compound & case & theory & remark & vacuum level with the adsorbate relative to that of the adsorbate-free surface [eV] \\
\hline
a-SiO2 (4.1 OH/nm²) & intact adsorbed HfF4, θ = 0.69 nm⁻² & r²SCAN on r²SCAN+rVV10 geometries & one small patch, and a learned potential made the glass; the surface is metastable, as it has a lower form & 0.82 \\